Within r2SCAN, AgGaSn [Imm2] is found to have a NN Ga–Sn separation of 2.75 Å, a nearest-neighbour spacing d(Ag–Ag) of 2.79 Å and a NN Ag–Ga separation of 2.79 Å.